Simulation summary

oxygen vacancy in amorphous In–Zn–O (In:Zn = 1:2), E<sub>F</sub> = E<sub>CBM</sub>, μ = ½E(O<sub>2</sub>); DD-PBE0 (remark: a learned potential made the glass; not checked against measurements); standard deviation of the defect formation energy across sites (q = +2) 0.67 eV